Calculated properties

Formula, Space group, Case, Functional, Remark, Result
gaseous ReCl3, -, name: rhenium trichloride, binary-encounter-Bethe (BEB) theory on G0W0 levels//ωB97X-D3(BJ), not checked against measurements, Maxwell-averaged electron ionisation rate coefficient ⟨σv⟩ at T_e = 2 eV 4e-16 m³/s; Maxwell-averaged electron ionisation rate coefficient ⟨σv⟩ at T_e = 3 eV 3.4e-15 m³/s; Maxwell-averaged electron ionisation rate coefficient ⟨σv⟩ at T_e = 5 eV 2.3e-14 m³/s; Maxwell-averaged electron ionisation rate coefficient ⟨σv⟩ at T_e = 10 eV 1.2e-13 m³/s
interstitial H near the interface of amorphous Al2O3 on SnO(001), -, "0.4 Å into the amorphous Al2O3 from interface 1, bonded to 1 O at charge +1, bonded to 1 Sn at charge -1", r2SCAN+rVV10, one site in one model; one charge is only metastable; its depth differs with its charge; the same calculation in HSE06 missed its lab check, +1/-1 trap level above the SnO valence band edge 0.51 eV
amorphous InGaZnO4 with a low mass density of 5.53 g cm⁻³, -, "In atom (bonded to 5 O; to 6 O without the defect; 2.74 Å from the defect) at an O vacancy with one H 2.5 Å away (charge -1; as H on metal; the missing O was bonded to 4 In; the metals nearest to the vacant site are In at 1.9 Å, In at 2.0 Å, In at 2.5 Å, In at 2.7 Å and Ga at 3.6 Å)", HSE06 on r2SCAN geometries, "such values missed their lab check, which had only other elements; a learned potential made the glass; metals trap two of the electrons, and in HSE06 such forms are almost never as stable as charge +1; includes a lasting rearrangement of the glass", ¹¹⁵In nuclear quadrupole coupling constant (C_Q) 234 MHz
alpha-Al2O3, R-3c, "Ta on Al's site, charge +1, spin 1/2, about C1 symmetry, nucleus: O with 3 Al at 1.85 to 1.99 Å and 1 Ta at 2.01 Å, 2.01 Å from the atom with the most spin", PBEsol on HSE06 geometries, -, ¹⁷O isotropic hyperfine coupling constant 2.01 MHz; anisotropic ¹⁷O hyperfine coupling constant b (A∥ = a + 2b) -7.59 MHz; nuclear quadrupole coupling constant of ¹⁷O 2.51 MHz; net unpaired spin inside the atomic Voronoi polyhedron 0.073 electrons
amorphous In-Ga-Zn oxide (In:Ga:Zn = 1:3:2), -, "In atom (bonded to 6 O at 2.11 to 2.39 Å), defect-free, quenched sample 8", HSE06 on r2SCAN geometries, "such values missed their lab check, which had only other elements; a learned potential made the glass; the sign means little, as η is near 1", ¹¹⁵In nuclear quadrupole coupling constant (C_Q) 266 MHz
TiSi2, "Cmcm, No. 63", "(Va_Si + N_i) complex, vacancy on the 4c Si site whose nearest neighbor is Si at 2.51 Å, in a hole beside the vacant site", r2SCAN + defect scattering theory, not checked against measurements, "average residual resistivity per at.% over crystal directions, dilute limit 73.0 μΩ cm per at.%; dilute-limit defect resistivity per at.% for current along a 31.2 μΩ cm per at.%; dρ_0,b/dc (c → 0) 137 μΩ cm per at.%; Δρ_0,c per at.% in the dilute limit 51.2 μΩ cm per at.%"
amorphous In-Ga-Zn-O (In:Ga:Zn = 1:2:1), -, "In atom (bonded to 5 O at 2.01 to 2.19 Å), no defects, quench #5", DFT (r2SCAN), "such values missed their lab check, which had only other elements; a learned potential made the glass", ¹¹⁵In nuclear quadrupole coupling constant (C_Q) 244 MHz; asymmetry parameter η of the electric field gradient tensor 0.64
step from cyclo[CCHCH(O)CHCH]* and O* (initial state) to cyclo[CCCHCH(O)CH]* and OH* (final state) on the Ir(100) facet, -, -, RPBE//rev-vdW-DF2, not checked against measurements, ΔE of reaction with adsorbates at infinite separation -0.12 eV
"O3 adsorbed on fluorinated MgO(111), with 13.1 bridging F per nm²", -, "coverage 1.09 per nm², intact", r2SCAN+rVV10, -, "Bader charge on the adsorbate (net, positive for electron loss) 0.00 e; E_vac(after adsorption) − E_vac(before adsorption) 0.00 eV"
Mo(CH2CHCH2)Cp(CO)2 adsorbed on Mo(110) precovered with 9.1 NH per nm², -, supercell area of 1.75 nm², optB88-vdW//rev-vdW-DF2, the same calculation in rev-vdW-DF2 missed its lab check on clean surfaces; the layer has a lower arrangement that the search missed, adsorption energy (negative values indicate binding) -2.70 eV
CFO adsorbed on Rh(100), -, -, RPBE//rev-vdW-DF2, the same calculation in rev-vdW-DF2 missed its lab check, "reaction energy of formation from gaseous H2O, CH4, HF and H2 2.13 eV"
COOH(ads) → CO2(ads) + H(ads) on Al-terminated Ni2Al3(10-11), -, -, r2SCAN+rVV10//rev-vdW-DF2, not checked against measurements, ΔE of reaction with adsorbates at infinite separation -0.86 eV
"m-ZrO2 (-111) slab in vacuum (P21/c, 6 cation layers)", -, "gallium doping in the innermost layers, 2 Ga in place of Zr plus 1 O vacancy per 44 Å², bare surfaces", r2SCAN+rVV10, not checked against measurements; the k-mesh can miss a band edge, ionization potential (IP) at the face with the higher vacuum level 6.88 eV; ionisation potential referenced to the lower of the two faces' vacuum levels 6.78 eV; electron affinity (EA) at the higher-vacuum-level face 3.01 eV; electron affinity E_ea of the termination with the lower vacuum energy 2.92 eV; calculated band gap (counting any surface states) 3.86 eV
the aqueous cleavage of the In-N bond of In(OH)F(H2O)-NHIn(OH)2(H2O) (a cluster model of InN) by F⁻, -, "3 further explicit waters, etchant at 1 mol/L, a path on which the metal first binds the new group", ωB97M-V/SMD//B3LYP-D4, "this method missed its lab check; the change with temperature is unreliable; the metal has fewer neighbors than in many solids, so may react far more easily than its film; the metal may hold too few waters; ωB97M-V's barriers on metals are below measured ones; forms with a further bridge, which can be much lower, were left out", base-10 logarithm of the per-bond Eyring rate in s⁻¹ at 80 °C and an etchant concentration of 1 mol L⁻¹ 2.5
reaction H2* → 2 H* on Ru(0001) precovered with 0.6 cymene per nm², -, "1.59 nm² cell, cymene: p-cymene", rev-vdW-DF2, this method missed its lab check on clean surfaces' barriers; any barrier to entering the layer is left out, apparent activation energy relative to the gas-phase reactant -0.47 eV
cubic diamond (C), -, "(Ge_C + Be_C) complex, lowest-energy structure taken separately for each charge", hybrid DFT (HSE06), the pair may not be bound, "trace of the relaxation volume tensor for q = -2, E_F at the VBM 14.2 Å³; relaxation volume for q = -2, E_F at the CBM 12.5 Å³; formation energy shift per percent of tensile biaxial (001) strain, q = -2, at E_F = E_V -735 meV/%; strain derivative of the defect formation energy for uniaxial stress along [110] (tensile strain positive), charge state -2, E_F at the VBM, minimum over defect orientations -375 meV/%; maximum strain derivative of the defect formation energy over orientations, uniaxial tension along [110], charge state -2, Fermi level at the VBM -352 meV/%"
"β-Si3N4(10-10) (bare, then 2 N exchanged for 3 O, 3.0/nm²)", -, "recoil ejection of SiO from the surface, single trajectory, E_recoil = 20.83 eV, SiO with its bridging ligands kicked collectively along the outward normal, 1 Si–N + 2 Si–O + 1 O–Si bonds to the surface, Si depth 1.04 Å below the top atom, cell area 1.32 nm², 0 K", r2SCAN molecular dynamics, -, kinetic energy of the SiO centre-of-mass motion normal to the surface after 5.82 fs 16.44 eV; kinetic energy of the SiO centre-of-mass motion normal to the surface after 12.78 fs 9.34 eV; kinetic energy of the SiO centre-of-mass motion normal to the surface after 20.83 fs 6.26 eV; kinetic energy of the SiO centre-of-mass motion normal to the surface after 32.38 fs 3.62 eV; kinetic energy of the SiO centre-of-mass motion normal to the surface after 46.4 fs 2.33 eV; kinetic energy of the SiO centre-of-mass motion normal to the surface after 63.45 fs 1.70 eV
bare monoclinic HfO2(-111), -, "Si atom (in Cl2Si; bonded to 2 Cl, and to 2 O of the surface) of the adsorbed product of the step SiCl3* → SiCl2* + Cl* (earlier: Si2Cl6 dissociates at its bond to SiCl3; SiCl3 = trichlorosilyl), coverage 0.76 per nm²", r2SCAN on r2SCAN+rVV10 geometries, the product may have lower forms, atoms-in-molecules (AIM) charge on Si in the ground state 3.06 e; Bader charge of Si with the core hole (hole charge included) 2.88 e; Bader electron gain ΔN of the adsorbate in response to core ionization (overestimates the transferred charge) 0.46
TiN, Fm-3m, "Ga migration by the vacancy mechanism, on N's site, paired with a vacancy of N", DFT (r2SCAN), -, "net atomic charge of Ga from Bader analysis, lowest-energy state -1.20 e; m_Ga, lowest-energy state 0 Bohr magnetons; defect-induced volume change upon relaxation, lowest-energy state 13.0 Å³; minimum Ga-Ti distance in the ground state 2.28 Å"
w-AlN, -, "(H_i + Ca_Al) complex, charge +1, C1 symmetry, local vibrational mode: the highest of 3, mainly a stretch of N-H", DFT (r2SCAN), -, anharmonic fundamental frequency in the independent-mode approximation 3181 cm-1; anharmonic wavenumber of the first overtone 6199 cm-1; anharmonic v = 0 → 1 transition wavenumber on deuteration (H → D) 2352 cm-1; hydrogen-to-deuterium ratio of anharmonic vibrational wavenumbers 1.353; relative anharmonic shift from the harmonic wavenumber -4.7 %
amorphous In-Ga-Zn-O (In:Ga:Zn = 5:1:6), -, "12 O atoms (those within 4 Å of the defect) at interstitial H (charge -1; as H on metal; nearest metals In at 1.8 Å, In at 1.9 Å, In at 2.8 Å, Ga at 3.1 Å and In at 3.5 Å)", DFT (r2SCAN), "not checked against measurements; a learned potential made the glass; usually not the lowest form at this charge; includes a lasting rearrangement of the glass; without the cell's charged background, about 0.2 eV higher per unit of positive charge", mean initial-state O 1s core-level shift (CLS) in binding energy vs. the same atoms without the defect -0.27 eV
"AbC AbC-stacked HfSSe/SnS2 heterobilayer with HfSSe on top, ordered S-Hf-Se from the bottom", -, "site order bottom to top, uppercase = anion, coherently strained layers", rev-vdW-DF2, not checked against measurements; sensitive to the choice of valence shells, interlayer gap Δz between the interfacial atomic planes 2.940 Å
rhombohedral LaAlO3, -, Mg_Al, hybrid DFT (HSE06), a lower state may be missing; a charge may not be stable; not checked against measurements, emission FWHM at room temperature for electron capture in charge state 0 0.58 eV
short-circuited WSi2(110)/wurtzite ZnO(0001)/WSi2(110) capacitor, -, "8 cation planes thick, tetragonal WSi2 strained to fit the film, abrupt single-domain model, planes counted from the interface that the polarization points away from", r2SCAN+rVV10, not checked against measurements; the electrode is strained by up to 5.8%, local cation–anion polar displacement normal to the interface at cation plane 1 0.66 Å; local cation–anion polar displacement normal to the interface at cation plane 2 0.66 Å; local cation–anion polar displacement normal to the interface at cation plane 3 0.65 Å; local cation–anion polar displacement normal to the interface at cation plane 4 0.65 Å; local cation–anion polar displacement normal to the interface at cation plane 5 0.65 Å; local cation–anion polar displacement normal to the interface at cation plane 6 0.65 Å
Mo3Al, "Pm-3n, No. 223", "Ta_Mo, Δμ_i ≤ 0 and vacancy E_f ≥ 0 as the only bounds on the rich limits, no limits from other compounds", PBEsol on r2SCAN geometries, not checked against measurements, heat of solution of bulk tantalum at the Mo-rich limit -0.10 eV; heat of solution of bulk tantalum at the Al-rich limit -0.42 eV
reactant complex of the gas-phase abstraction WH2Cp2 + F → WHCp2 + HF, -, 2S+1 = 2, PW6B95-D3(BJ)//ωB97X-D3(BJ), not checked against measurements; strong spin-orbit coupling is left out, relative enthalpy at 298 K (vs. separated reactants) -245.6 kJ/mol
"Si(100)-(2×1):H,OH with one of each on every dimer and all OH along the same edge of the row", -, "Br atom (bonded to Si of the surface; one of 2 alike) of reacted Br2 (split into 2 × Br (on Si)), θ = 0.85 nm⁻²", PBEsol ΔSCF on r2SCAN+rVV10 geometries, "its lab check passed, but had no case like this; the surface is metastable, as it has a lower form; other products may be lower", "Br 3d5/2 core ionization energy (relative to the vacuum level of the surface with no adsorbate, calibrated using one experimental peak) 73.93 eV"
gas-phase dissociative electron attachment e⁻ + InCp3 → InCp2⁻ + Cp, -, -, r2SCAN-D4//ωB97X-D3(BJ), not checked against measurements, thermochemical threshold at 0 K -0.84 eV
amorphous In-Ga-Zn-O (In:Ga:Zn = 2:1:2), -, "O atom (neighbours Zn at 2.09 Å (which has 4 O), In at 2.22 Å (5 O), In at 2.23 Å (5 O), In at 2.34 Å (7 O)), no defects, quench #5", DFT (r2SCAN), not checked against measurements; a learned potential made the glass, initial-state O 1s core-level binding energy shift relative to the O average in the defect-free film 0.27 eV
a-In-Zn-O (cation ratio In:Zn = 1:2), -, "O atom (bonded to 1 In and 3 Zn; 2.95 Å from the defect) at an O vacancy holding two H (charge 0; as two H on metals; the missing O was bonded to 2 In and 1 Zn; nearest metals Zn at 1.8 Å, In at 1.9 Å, In at 2.4 Å, In at 3.1 Å and Zn at 3.6 Å)", DFT (r2SCAN), such values missed their lab check; a learned potential made the glass, ¹⁷O quadrupole coupling constant (C_Q) 2.78 MHz; asymmetry parameter η of the electric field gradient tensor 0.80
hexagonal La2O3, -, "(H_i + Sr_La) complex, charge 0, atom: Sr with 7 O at 2.35 to 2.97 Å and 1 H at 2.36 Å, part of the defect", PBEsol ΔSCF on r2SCAN geometries, "such values missed their lab check, which had only other elements", ΔE_B(Sr 3d) relative to Sr_La (q = -1) 0.10 eV
monoclinic ZrO2, -, "(Sc_Zr + Nb_Zr) complex, charge +1, spin 1/2, about C1 symmetry, nucleus: Nb with 7 O at 1.87 to 2.32 Å, part of the defect, 4.27 Å from the atom with the most spin", hybrid DFT (HSE06), "a lower, rearranged state exists", net unpaired spin inside the atomic Voronoi polyhedron 0.000 electrons